When an ordered monolayer of the phosphonic acid C4H11O3P (R-PO(OH)2 → RPO3H* + H*, R = butyl, H* on a surface anion) on bare RuO2(110) (3.4 molecules per nm², 2 per cell) is calculated with rev-vdW-DF2 (remark: this kind of calculation missed its lab check; r2SCAN+rVV10's magnetism here may be an artefact; such tilts were far too large; a proton has passed between the heads, so the equation gives their average form; without spin, though the layer may be magnetic), the avg. tail tilt vs. surface normal is 59.5 degrees.
When an ordered monolayer of the thiol C7H8S (R-SH → RS* + ½ H2, R = benzyl) on clean RuAl(110) surface (molecular coverage 3.19 nm⁻², 2 per periodic cell) is calculated with rev-vdW-DF2 (remark: this kind of calculation missed its lab check; r2SCAN+rVV10's magnetism here may be an artefact; such tilts were far too large; a ring has leant over, and binds through its carbons), the avg. tail tilt vs. surface normal is 74.5 degrees.